Calculated properties

formula, system, theory, remark, result
bare hexagonal La2O3(0001), "ordered monolayer of the sulfonic acid C10H5F17O3S (R-SO3H → RSO3* + H*, R = 1H,1H,2H,2H-perfluorodecyl, H* on a surface anion), 2.99 molecules per nm², 2 per cell", BEEF-vdW on rev-vdW-DF2 geometries, this kind of calculation missed its lab check; such changes were mostly too negative; includes a rearrangement of the surface, "work function shift ΔΦ on coating (vacuum-level step, excluding band bending) -0.34 eV"
pristine Pt(111), "ordered monolayer of the thiol C7H8S (R-SH → RS* + ½ H2, R = benzyl), 5 molecules per nm², 2 per cell", r²SCAN+rVV10 on rev-vdW-DF2 geometries, this kind of calculation missed its lab check; such changes were mostly too negative, work function difference (coated minus uncoated) -2.23 eV
clean rutile TiO2(110), "ordered monolayer of the carboxylic acid C13H23F3O2 (R-COOH → RCOO* + H*, R = 12,12,12-trifluorododecyl, H* on a surface anion), 3.49 molecules per nm², 2 per cell", optB88-vdW on rev-vdW-DF2 geometries, this kind of calculation missed its lab check; sensitive to the slab's thickness; such changes were mostly too negative, "work function shift ΔΦ on coating (vacuum-level step, excluding band bending) -0.62 eV"
bare β-Ga2O3(010), "ordered monolayer of the carboxylic acid C19H38O2 (R-COOH → RCOO* + H*, R = octadecyl, H* on a surface anion), 2.91 molecules per nm², 2 per cell", BEEF-vdW on rev-vdW-DF2 geometries, this kind of calculation missed its lab check; such changes were mostly too negative, "work function shift ΔΦ on coating (vacuum-level step, excluding band bending) -1.45 eV"
bare AlN(10-10) surface, "ordered monolayer of the carboxylic acid C13H10O2 (R-COOH → RCOO* + H*, R = biphenyl-4-yl, H* on a surface anion), 4.32 molecules per nm², 2 per cell", rev-vdW-DF2, this kind of calculation missed its lab check; such changes were mostly too negative, "work function shift ΔΦ on coating (vacuum-level step, excluding band bending) -1.41 eV"
pristine Cu(100), "ordered monolayer of the carboxylic acid C7H5F9O2 (R-COOH → RCOO* + ½ H2, R = 1H,1H,2H,2H-perfluorohexyl), 2.63 molecules per nm², 1 per cell", BEEF-vdW on rev-vdW-DF2 geometries, this kind of calculation missed its lab check; such changes were mostly too negative, work function difference (coated minus uncoated) 0.20 eV
pristine Ru(0001), "ordered monolayer of the carboxylic acid C19H38O2 (R-COOH → RCOO* + ½ H2, R = octadecyl), 3.97 molecules per nm², 1 per cell", r²SCAN+rVV10 on rev-vdW-DF2 geometries, this kind of calculation missed its lab check; such changes were mostly too negative, work function difference (coated minus uncoated) -1.73 eV
pristine W(110), "ordered monolayer of C6H6O (R-OH → RO* + ½ H2, R = phenyl), 3.54 molecules per nm², 1 per cell", BEEF-vdW on rev-vdW-DF2 geometries, this kind of calculation missed its lab check; such changes were mostly too negative, work function difference (coated minus uncoated) -1.00 eV
bare Ni(111), "ordered monolayer of the phosphonic acid C6H7O3P (R-PO(OH)2 → RPO3* + H2, R = phenyl), 4.81 molecules per nm², 2 per cell", r²SCAN+rVV10 on rev-vdW-DF2 geometries, this kind of calculation missed its lab check; such changes were mostly too negative, work function difference (coated minus uncoated) -1.11 eV
pristine Ta(110), "ordered monolayer of the sulfonic acid C18H38O3S (R-SO3H → RSO3* + ½ H2, R = octadecyl), 5.21 molecules per nm², 2 per cell", rev-vdW-DF2, this kind of calculation missed its lab check; such changes were mostly too negative, work function difference (coated minus uncoated) -3.08 eV
bare RuAl(110) surface, "ordered monolayer of the thiol C4H10S (R-SH → RS* + ½ H2, R = butyl), 3.99 molecules per nm², 1 per cell", rev-vdW-DF2, this kind of calculation missed its lab check; r2SCAN+rVV10's magnetism here may be an artefact; such changes were mostly too negative, work function difference (coated minus uncoated) -1.25 eV
hydroxylated α-Al2O3(0001) (15.3 bridging OH/nm²), "ordered monolayer of the aminosilane C15H36N2Si (O-H* + R-SiMe2(NMe2) → O-SiMe2R* + HNMe2, R = 11-aminoundecyl), 2.56 molecules per nm², 2 per cell", optB88-vdW on rev-vdW-DF2 geometries, this kind of calculation missed its lab check; such changes were mostly too negative, "work function shift ΔΦ on coating (vacuum-level step, excluding band bending) 0.50 eV"
pristine Re(0001), "ordered monolayer of the carboxylic acid C13H26O2 (R-COOH → RCOO* + ½ H2, R = dodecyl), 4.36 molecules per nm², 2 per cell", r²SCAN+rVV10 on rev-vdW-DF2 geometries, this kind of calculation missed its lab check; such changes were mostly too negative, work function difference (coated minus uncoated) -1.83 eV
bare NiAl(110) surface, "ordered monolayer of the carboxylic acid C8H8O2 (R-COOH → RCOO* + ½ H2, R = benzyl), 3.46 molecules per nm², 2 per cell", rev-vdW-DF2, this kind of calculation missed its lab check; such changes were mostly too negative, work function difference (coated minus uncoated) -1.42 eV
"hydroxylated rutile SnO2(110), with 4.7 terminal OH and 4.7 bridging OH per nm²", "ordered monolayer of the silanetriol C4H12O3Si (O-H* + R-Si(OH)3 → O-Si(OH)2R* + H2O, R = butyl), 3.11 molecules per nm², 2 per cell", r²SCAN+rVV10 on rev-vdW-DF2 geometries, this kind of calculation missed its lab check; sensitive to the slab's thickness; such changes were mostly too negative; the silanes aren't cross-linked; includes a rearrangement of the surface, "work function shift ΔΦ on coating (vacuum-level step, excluding band bending) 0.00 eV"
"bare tetragonal SrTiO3(001), SrO-ended", "ordered monolayer of the amine C18H39N (R-NH2 → RNH2*, R = octadecyl), 4.95 molecules per nm², 3 per cell", optB88-vdW on rev-vdW-DF2 geometries, this kind of calculation missed its lab check; such changes were mostly too negative, "work function shift ΔΦ on coating (vacuum-level step, excluding band bending) -0.52 eV"